Calculated properties

According to r2SCAN+rVV10, TMA/TiN(100) (clean surface) (0.86 intact molecules per nm²) has a shortest bond from adsorbate C to surface Ti of 2.61 Å, a shortest bond from adsorbate Al to surface N of 1.94 Å and a largest change in Al-C bond length on adsorption of 0.063 Å.
According to rev-vdW-DF2, CH3CH2CH3 adsorbed on Si/Ti-terminated C54-TiSi2(131) (axes a < b < c) has a shortest bond from adsorbate C to surface Ti of 2.58 Å, a shortest bond from adsorbate H to surface Ti of 2.14 Å and a C-C bond length within the adsorbate of 1.53 Å.